Simulation summary

According to r2SCAN meta-GGA, the (010) surface of OsBiSe (P21/c) (12.8 Å film) has a theoretical smallest direct gap of 0.438 eV.